Simulation summary

At the PBEsol level, La3AuGa2 in P4/mmm shows a softest optical mode frequency at q = 0 (negative if unstable) of 52.75 cm⁻¹.
At the vdW-DF level, VWPt6 in P-6m2 shows a computed energy band gap of 0.00 eV.
According to LDA, Rb2MgI4 in I4/mmm has an effective mass of electrons of 0.40 m_e.
At the HSE12+SOC level, CdHg3S3Te in R3m shows a directionally averaged hole effective mass (harmonic mean) of 0.158 m_e.
According to HSE06, GaVO4 in P2/c has an average distance from the V site to its 6 nearest neighbors of 1.875 Å.
At the PBEsol+SOC level, AgCuAsO4 in I-4 shows a magnetic moment per atom of 0.14 μ_B/atom.
According to WC, FeCuC5N6O in I4mm (-1.2% (001) biaxial strain) has a largest local magnetic moment (spin contribution) of 0.627 μB.
According to r2SCAN-L, SrCaAu2Zn in Imm2 ([001] axis strained uniaxially by +1%) has an electronic DOS in a window of about ±0.2 eV centered on the Fermi energy of 0.452 states/eV per atom.
According to r2SCAN, SrNi2As2 in I4/mmm has an electronic DOS in a window of about ±0.2 eV centered on the Fermi energy of 0.618 states/eV per atom.
At the r2SCAN level, FeNi2Cu in P4/mmm (on the lattice of FePd2Cu) shows an electronic DOS in a window of about ±0.2 eV centered on the Fermi energy of 0.636 states/eV per atom, a ⟨vF⟩ of 4.313 10⁵ m/s, a spin polarization P close to the Fermi level of -48.25 % and a largest local magnetic moment (spin contribution) of 3.291 μB.
At the HSE06 level, K2GaO2F in P-3m1 shows a computed lowest direct band-gap energy E_dir of 5.103 eV, a VRH shear modulus G of 37.84 GPa, a VRH Young's modulus of 99.67 GPa, a C11 of 134.3 GPa, a C12 of 88.82 GPa and a C13 of 44.20 GPa.
According to PBEsol, Ru5Pb3 in Cmmm (remark: without LO-TO splitting) has a top zone-centre optical mode of 196 cm⁻¹.